Compound & Space group & Case & Functional & Remark & CBM effective mass [m_0] \\
\hline
BaCrO4 & I41/a & - & GGA-PBEsol & - & 3.48 \\
CaZn2O3 & I-4m2, tetragonal & - & GGA-PBEsol & - & 0.26 \\
NaLi2Rh3O6 & R-3, rhombohedral & - & TPSS & - & 0.78 \\
GaSF & P3m1, trigonal & at a pressure of 0.5 GPa & vdW-DF2 & - & 0.27 \\
Li3CrO8 & I-42m & - & GGA-PBEsol & doubtful & 2.67 \\
C6H14Fe2N4O4Te2 & P-1, triclinic & - & optB88-vdW+U & doubtful & 6.23 \\
CaHgPH & R-3m, rhombohedral & - & MS-B86bl & - & 0.08 \\
Ba2Sr2Se3Te & Pmmm, orthorhombic & biaxial ε∥ = +2%, (001) plane & GGA-PBEsol & doubtful & 0.37 \\
Mg2GaAl3O8 & R3m, rhombohedral & biaxial ε∥ = +2.4%, (10-10) plane & HSE06 hybrid DFT & - & 0.35 \\
KMgBiI6 & P312 & +0.5% biaxial strain in the (0001) plane & GGA-PBEsol & - & 0.91 \\
K3BAs2 & C2/c, monoclinic & - & r2SCAN meta-GGA & doubtful & 0.62 \\
MgSiO3 (magnesium metasilicate) & P2_1/c, monoclinic & biaxial ε∥ = +1%, (100) plane & optB86b-vdW & - & 0.44 \\
HfSn2SSe5 & P3m1, trigonal & uniaxial strain ∥ [1-100]: -0.75% & r²SCAN+D3(BJ) & doubtful & 0.41 \\
Al3GaNPAs2 & Cm, monoclinic & - & GGA-PBEsol & - & 0.16 \\
C4Cl6 & C2/m, monoclinic & at a pressure of 6 GPa & r²SCAN+D3(BJ) & doubtful: two programs disagree under rVV10 & 1.42 \\
Bi2O3 (bismuth trioxide) & P-42_1c, tetragonal & +1% (001) biaxial strain, out-of-plane dimension fixed & SCAN & - & 0.35 \\
GaScAl2N4 & I-4m2, tetragonal & - & v2-sregTM & - & 0.32 \\
Na2InAlTe4 & I-4, tetragonal & - & r2SCAN meta-GGA & - & 0.27 \\
C14H10As4 & P-1 & - & rVV10 & - & 0.57 \\
rock-salt rubidium fluoride & - & - & GGA-PBEsol & - & 0.46 \\
Ba2Lu2O5 & P4/mmm & - & HSE06 hybrid DFT & - & 0.70 \\
MgMn2Cl6 & C2/m, monoclinic & - & r²SCAN+rVV10 & not the ground state; doubtful & 1.57 \\
Ga4TeSe3 & P6_3mc, hexagonal & uniaxial strain ∥ [1-100]: +1.5% & r²SCAN+D4 & - & 0.12 \\
C10H6F6N2O2 & P-1 & at 6 GPa & r²SCAN+D3(BJ) & - & 1.67 \\
MnSeSN3Cl2 & P-1, triclinic & - & rev-vdW-DF2 & doubtful & 3.22 \\
K2LiAg3V2O8 & P-4, tetragonal & - & r2SCAN meta-GGA & - & 0.96 \\
AlB4N5 & I-4m2, tetragonal & biaxial ε∥ = -1%, (100) plane & TASK & - & 0.47 \\
C6H6O7 & P2_12_12_1, orthorhombic & at a pressure of 0.5 GPa & r²SCAN+rVV10 & doubtful & 5.36 \\
C4H8N10O8 & P-1 & +1.6% biaxial strain in the (010) plane, other dimensions held & HSE06+D3(BJ) & doubtful & 4.47 \\
Sc2GeS4 & Fd-3m & - & GGA-PBEsol & - & 0.58 \\
Sr3N2 (tristrontium dinitride) & C2/m, monoclinic & uniaxial strain ∥ [100]: +1.5% & GGA-PBEsol & - & 0.23 \\
LiAlSe2 (lithium aluminum diselenide) & I-42d, tetragonal & uniaxial strain ∥ [100]: -1.6% & GGA-PBEsol & - & 0.37 \\